First-principles data

* dangling bond of Ge3≡Ge• type near the Ge(001)/HfO2 interface, 0.6 Å into the Ge from interface 1, the upper (001) face of Ge against HfO2, total charge +1, reaction: Ge-H → bare Ge + H in a nearby bond: HSE06 (remark: one path at one site in one model; a route with other bond changes is lower; an end point may not be fully relaxed; may include a change elsewhere in the stack; more than one step, with one saddle converged; not checked against measurements) energy of the transition state relative to the neutral passivated site alone and a hole at the valence edge of Ge 1.97 eV